According to vdW-DF, B$_{2}$BaIr$_{2}$ (I4/mmm, tetragonal) has an average DOS within approximately ±0.4 eV of the Fermi level of 0.272 states/eV per atom.
According to r2SCAN, CrFe$_{8}$MoRh$_{2}$ (P$\bar{4}$m2, tetragonal) (remark: doubtful) has an average DOS within approximately ±0.4 eV of the Fermi level of 0.829 states/eV per atom, an electron spin polarization in an energy window around E$_{F}$ of -14.63 %, a maximum site-projected spin moment of 3.259 μ_B and an E$_{mix}$ (ref. CrFe$_{4}$Rh and MoFe$_{4}$Rh, both F$\bar{4}$3m) of -0.525 meV atom⁻¹.
According to HISS, Li substituting for Zn in Zr3IrRhAuZn3 (P3) (1 in 9) has an average DOS within approximately ±0.4 eV of the Fermi level of 0.471 states/eV per atom.
According to PBEsol, a lutetium atom occupying a barium lattice site in BaCu$_{3}$O$_{4}$ (Cmmm, orthorhombic) (1 in 4) (remark: doubtful: the moment doesn't fit the electron count, so bands are partly filled on this k-mesh) has an average DOS within approximately ±0.4 eV of the Fermi level of 0.338 states/eV per atom, an electron spin polarization in an energy window around E$_{F}$ of 1.51 %, a net spin magnetization integrated over the cell of 1.686 μ_B and a maximum site-projected spin moment of 0.235 μ_B.